Q: What does RPBE//r2SCAN+rVV10 give for a neutral Ge atom on Si's site in clean Si(001)-(2×1) (2.36 nm² cell) (remark: r2SCAN+rVV10 missed its lab check)?
A: The segregation energy from the ninth atomic layer to the top atomic layer (negative if favourable) is -0.43 eV, the segregation energy from the ninth atomic layer to the second atomic layer (negative if favourable) is -0.04 eV, the segregation energy from the ninth atomic layer to the third atomic layer (between the dimer rows) (negative if favourable) is -0.06 eV, the segregation energy from the ninth atomic layer to the third atomic layer (under a dimer row) (negative if favourable) is 0.03 eV, the segregation energy from the ninth atomic layer to the fourth atomic layer (between the dimer rows) (negative if favourable) is -0.04 eV and the segregation energy from the ninth atomic layer to the fourth atomic layer (under a dimer row) (negative if favourable) is 0.03 eV.

Task: estimate the RPBE//r2SCAN+rVV10 result for a neutral C atom on Si's site in clean Si(001)-(2×1) (2.36 nm² cell) (remark: r2SCAN+rVV10 missed its lab check).
Answer: segregation energy from the ninth atomic layer to the top atomic layer (negative if favourable) -0.74 eV, segregation energy from the ninth atomic layer to the second atomic layer (negative if favourable) -0.21 eV, segregation energy from the ninth atomic layer to the third atomic layer (between the dimer rows) (negative if favourable) 0.36 eV, segregation energy from the ninth atomic layer to the third atomic layer (under a dimer row) (negative if favourable) -0.67 eV, segregation energy from the ninth atomic layer to the fourth atomic layer (between the dimer rows) (negative if favourable) 0.26 eV and segregation energy from the ninth atomic layer to the fourth atomic layer (under a dimer row) (negative if favourable) -0.60 eV